r²SCAN+rVV10 gives an unsupported 8-cation-layer ZrO₂ (100) slab cleaved from the tetragonal P42/nmc phase (indexed with a = 3.6 Å, b = 3.6 Å, c = 5.2 Å, clean slab biaxially strained by -1.5%) (remark: not checked against measurements; the film left that phase as it relaxed, and what it became depends on the search) a mean cation Bader charge Q_B in cation layer 1 from the surface, averaged over the upper and lower faces of 2.61 e, a mean cation Bader charge Q_B in cation layer 2 from the surface, averaged over the upper and lower faces of 2.65 e, a mean cation Bader charge Q_B in cation layer 3 from the surface, averaged over the upper and lower faces of 2.66 e and a mean cation Bader charge Q_B in cation layer 4 from the surface, averaged over the upper and lower faces of 2.67 e.
r²SCAN+rVV10 gives an unsupported 6-cation-layer Hf₀.₅Zr₀.₅O₂ (100) slab cleaved from the antipolar Pbca phase ((hkl) in the 10.0 × 5.2 × 5.1 Å cell setting, Hf/Zr ordered in alternate planes, 1×2 in-plane supercell, no adsorbates) (remark: not checked against measurements) a mean cation Bader charge Q_B in cation layer 1 from the surface, averaged over the upper and lower faces of 2.58 e, a mean cation Bader charge Q_B in cation layer 2 from the surface, averaged over the upper and lower faces of 2.66 e and a mean cation Bader charge Q_B in cation layer 3 from the surface, averaged over the upper and lower faces of 2.67 e.
r²SCAN+rVV10 gives a free-standing wurtzite (P6_3mc) AlN(0001) slab with 2 cation layers (3 each of F⁻ and H⁺ adsorbed on the positive and negative surfaces, respectively, per 2×2 cell of 33 Å²) (remark: not checked against measurements) an average cation Bader charge in cation layer 1 (counted from the positive polar surface) of 2.44 e and an average cation Bader charge in cation layer 2 (counted from the positive polar surface) of 2.41 e.
r²SCAN+rVV10 gives a free-standing (112) film of 8 cation layers cut from tetragonal (P42/nmc) HfO2 (indexed on a 3.6 × 3.6 × 5.2 Å cell, with 1 NH3 taken up on each face per 36 Å² cell) (remark: not checked against measurements; it may have no barrier to the lower form; only metastable) a mean cation Bader charge Q_B in cation layer 1 from the surface, averaged over the upper and lower faces of 2.61 e, a mean cation Bader charge Q_B in cation layer 2 from the surface, averaged over the upper and lower faces of 2.65 e, a mean cation Bader charge Q_B in cation layer 3 from the surface, averaged over the upper and lower faces of 2.68 e and a mean cation Bader charge Q_B in cation layer 4 from the surface, averaged over the upper and lower faces of 2.67 e.
r²SCAN+rVV10 gives a self-supporting (112)-cut sheet of tetragonal anatase (I41/amd) TiO₂ made up of 6 layers of cations (equilibrium in-plane lattice, per-area values based on the as-cut area, adsorbate-free) (remark: not checked against measurements) a mean cation Bader charge Q_B in cation layer 1 from the surface, averaged over the upper and lower faces of 2.25 e, a mean cation Bader charge Q_B in cation layer 2 from the surface, averaged over the upper and lower faces of 2.35 e and a mean cation Bader charge Q_B in cation layer 3 from the surface, averaged over the upper and lower faces of 2.35 e.
r²SCAN+rVV10 gives an unsupported ultrathin film of alpha-phase Al₂O₃ (corundum, R-3c) consisting of 8 cation layers parallel to (0001) (Miller indices based on a 4.8 × 4.8 × 13.0 Å unit cell, relaxed in-plane lattice constants, areas taken before relaxation, unpassivated) (remark: not checked against measurements) a mean cation Bader charge Q_B in cation layer 1 from the surface, averaged over the upper and lower faces of 2.48 e, a mean cation Bader charge Q_B in cation layer 2 from the surface, averaged over the upper and lower faces of 2.52 e, a mean cation Bader charge Q_B in cation layer 3 from the surface, averaged over the upper and lower faces of 2.52 e and a mean cation Bader charge Q_B in cation layer 4 from the surface, averaged over the upper and lower faces of 2.52 e.
r²SCAN+rVV10 gives a free-standing (0001) film of 5 cation layers cut from α (corundum, R-3c) Ga2O3 (indexed on a 5.0 × 5.0 × 13.4 Å cell, bare) (remark: not checked against measurements) a mean cation Bader charge Q_B in cation layer 1 from the surface, averaged over the upper and lower faces of 1.91 e, a mean cation Bader charge Q_B in cation layer 2 from the surface, averaged over the upper and lower faces of 1.98 e and a mean cation Bader charge Q_B in cation layer 3 from the surface, averaged over the upper and lower faces of 1.97 e.